Simulation summary

Q: What does r2SCAN, at 300 K with vibrations give for hexagonal HgPbSr (P6_3mc)?
A: The mean atomic volume at T = 300 K (r²SCAN, lattice vibrations included) is 31.23 Å^3/atom.

Q: What does r2SCAN+rVV10 give for cubic Pb4STe3 (Pm-3m)?
A: The magnetic moment per atom is 0.0 μB per atom.

Q: What does a fit to the RPA's screening (on r2SCAN's bands) give for tetragonal CdGe2S4 (I-4)?
A: The reciprocal screening length is 1.23 Å⁻¹.

Q: What does DFT-r2SCAN give for orthorhombic AlSbSe2Zn2 (Imm2)?
A: The effective mass of electrons is 0.14 m_0.

Q: What does DFT-r2SCAN give for Ir3ZnAl2 (P4/mmm)?
A: The formation energy per atom is -0.8 eV per atom.

Task: estimate the r2SCAN+rVV10, from the optical spectrum result for orthorhombic CuMg2 (Fddd).
Answer: plasma frequency ωp of the free electrons 5.76 eV

Task: estimate the r2SCAN+rVV10 result for hexagonal AgNbS2 (P6_3/mmc).
Answer: formation energy per atom -0.9 eV per atom

Q: What does DFT-PBE give for rhombohedral sodium bismuth tetrafluoride (NaBiF4) (R-3m) (remark: without LO-TO splitting)?
A: The maximum zone-center phonon frequency (no LO-TO splitting) is 412 1/cm.